Formula; Symmetry; Functional; Result
GeSi11; #25; GGA-PBEsol; formation energy 0.01 eV/atom
Cu3VSe3Te; R3m; AM05+U; hole mass (harmonic mean over directions) 0.520 m_e